First-principles data

SrCuMnSe3 (P21/m) was studied in HSE06 hybrid DFT, where its total magnetic moment per atom equals 0.67 Bohr magnetons per atom.
Within DFT (PBEsol), the (110) surface of TiPd2Zn3 (P4mm) (6.7 Å film) is found to have a total magnetic moment per atom of 0.00 Bohr magnetons per atom.
Within SCAN+rVV10, a freestanding sheet of Mn1 Se1 Te1 (P3m1, no. 156) (layer count 2) is found to have a total magnetic moment per atom of 1.02 Bohr magnetons per atom.
A (110) slab of O4 Ti1 V1 (Pmma, no. 51) (4.0 Å thick layer) was studied in DFT (PBEsol), where its total magnetic moment per atom equals 0.08 Bohr magnetons per atom.
Within r2SCAN+rVV10, Li3 Mn1 Pt4 Sn4 (P-43m, no. 215) (remark: not the ground state) is found to have a total magnetic moment per atom of 0.33 Bohr magnetons per atom.
A (10-10) slab of Co5 Pd1 (P-3m1, no. 164) (6.6 Å thick layer) was studied in HSE06 hybrid DFT (remark: doubtful: the cells may be in different spin or electronic states, so their differences needn't come from the stated change), where its total magnetic moment per atom equals 1.72 Bohr magnetons per atom.
A (110) slab of Ca1 O8 V3 (C2/m, no. 12) (14.0 Å thick layer) was studied in HSE06 hybrid DFT, where its total magnetic moment per atom equals 0.08 Bohr magnetons per atom.
Within DD-PBE0, Ba2NiF6 (P-3m1) is found to have a total magnetic moment per atom of 0.22 Bohr magnetons per atom.
A (001) slab of Co2 Ni2 Pt1 (C2/m, no. 12) (8.1 Å thick layer) was studied in DFT (PBEsol), where its total magnetic moment per atom equals 1.11 Bohr magnetons per atom.
A (110) slab of Au2 Ga1 Mn1 (Fm-3m, no. 225) (4.5 Å thick layer) was studied in DFT-LDA, where its total magnetic moment per atom equals 1.09 Bohr magnetons per atom.
A (110) slab of Hg1 Tb1 (Pm-3m, no. 221) (5.2 Å thick layer) was studied in DFT (PBEsol), where its total magnetic moment per atom equals 2.94 Bohr magnetons per atom.
The (10-10) surface of Hf2CrB6 (P6/mmm) (13.8 Å film) was studied in HSE06 hybrid DFT, where its total magnetic moment per atom equals 0.22 Bohr magnetons per atom.
Within DFT-LDA, Ba1 Cu1 F6 (R-3m, no. 166) (remark: doubtful: the run may have ended in a false, metastable or unconverged electronic or spin state) is found to have a total magnetic moment per atom of 0.00 Bohr magnetons per atom.
The (110) surface of MoMn2Ga (P4/mmm) (4.2 Å film) was studied in TM (remark: doubtful), where its total magnetic moment per atom equals 1.23 Bohr magnetons per atom.
Within DFT (PBEsol), a (001) slab of Ag1 In1 Ti1 (C2/m, no. 12) (9.6 Å thick layer) (remark: doubtful: a label or description may not fit the structure that was computed) is found to have a total magnetic moment per atom of 0.35 Bohr magnetons per atom.
The (100) surface of LaCoSb2 (P4/nmm) (8.7 Å film) was studied in WC, where its total magnetic moment per atom equals 0.09 Bohr magnetons per atom.